Calculated properties

Formula & System & Method & Remark & Result \\
\hline
substrate-free Hf$_{0.5}$Zr$_{0.5}$O$_{2}$ film 6 cation layers thick, cut parallel to the (001) plane of the monoclinic P21/c crystal & Hf and Zr in alternate planes, 2×1 cell, bare, doped with 1 Ce for Hf per 53 Å² cell, dopants in the middle layers & LDA on r2SCAN+rVV10 geometries & not checked against measurements & doping energy per Ce atom, fluorite CeO$_{2}$ source and m-HfO$_{2}$ sink 0.654 eV per Ce \\
substrate-free ZrO$_{2}$ film 6 cation layers thick, cut parallel to the ($\bar{1}$11) plane of the monoclinic P21/c crystal & bare, 1 Ce_Zr per 44 Å² cell, dopants in the surface cation layer & r2SCAN on r2SCAN+rVV10 geometries & not checked against measurements & doping energy per Ce atom, fluorite CeO$_{2}$ source and m-ZrO$_{2}$ sink -0.094 eV per Ce; change in the vacuum level difference across the slab relative to the undoped slab (surface closer to the dopants minus surface farther away) -0.38 eV \\